Computed values

Crystal	Method	Result
CCHCHCH(O)CC/Mo(321) adsorption system	rev-vdW-DF2	shortest C-Mo distance (adsorbate C, surface Mo) 2.15 Å; shortest O-Mo distance (adsorbate O, surface Mo) 1.94 Å; max. C-C bond length (adsorbate) 1.60 Å; adsorbate C–O bond length 1.41 Å
HCO adsorbed on Mo/N-terminated β-Mo2N(001)	rev-vdW-DF2	shortest C-Mo distance (adsorbate C, surface Mo) 2.12 Å; shortest O-Mo distance (adsorbate O, surface Mo) 2.12 Å; adsorbate C–H bond length 1.11 Å; adsorbate C–O bond length 1.40 Å